- niobium disilicide [P6222], Cd diffusing by the vacancy mechanism, on the Si sublattice, in a pair with one Si vacancy: optB86b-vdW on r²SCAN geometries (remark: not checked against measurements; activation energies built on it missed their lab check) activation energy for migration in the [001] direction 0.88 eV, Em (3D), upper bound 0.97 eV, maximum saddle-point energy of the dopant-moving jumps, with the lowest dopant–vacancy pair as zero 0.51 eV
- rhodium [Fm-3m], (111) cleavage with Pd replacing Rh atoms at the fracture plane, 4.0 Pd atoms/nm² (1 per 4 primitive surface cells), charge-neutral supercell, cleaved between atomic layers 2.19 Å apart: r2SCAN (remark: r2SCAN probably overstates the clean faces' magnetism) normal traction Tn at rigid opening δ = 0.25 Å 27.6 GPa, normal traction Tn at rigid opening δ = 0.45 Å 32.3 GPa, normal traction Tn at rigid opening δ = 0.65 Å 30.4 GPa, normal traction Tn at rigid opening δ = 0.9 Å 25.0 GPa, normal traction Tn at rigid opening δ = 1.4 Å 13.9 GPa, normal traction Tn at rigid opening δ = 2.2 Å 4.56 GPa
- fluorinated monoclinic HfO2(-111), with 18.3 F per nm², surface Hf atom (bonded to 3 O and 4 F, and to N of the adsorbate; 2.2 Å below the adsorbate-free surface's top heavy atom) beside intact adsorbed N2H4, coverage 0.76 per nm²: HSE06 ΔSCF on r²SCAN+rVV10 geometries (remark: its lab check passed, but had no case like this; the surface is metastable, as it has a lower form; its calibration, in a metal, may not carry over; a bond of the surface opens; less sure for a transition metal in a compound) EB(Hf 4f7/2) (adsorbate-free surface E_vac = 0, calibrated to one experimental line) 24.81 eV
- rs-Al0.67Sc0.33N doped with 8.33 cation% Si and 8.33 anion% C, cell and ions relaxed to zero stress, single Al28Sc16Si4C4N44 SQS cell: r²SCAN+rVV10 (remark: not checked against measurements) a-axis length 4.232 Å